{"formula": "fluorite-type PtGa2", "sg": "Fm-3m, No. 225", "xc": "r²SCAN", "density [g/cm³]": 10.63, "energy above competing phases [meV/atom]": -44, "cohesive energy [eV/atom]": 4.40, "states at Fermi level [per eV per atom]": 0.36}
{"formula": "Cs5GdO4", "sg": "Cmc21, No. 36", "xc": "r²SCAN", "volume [Å³/atom]": 29.6}